Calculated properties

1. Ge3Si5 in Amm2: GFN1-xTB (tight binding) Debye temperature from elastic constants 415.7 K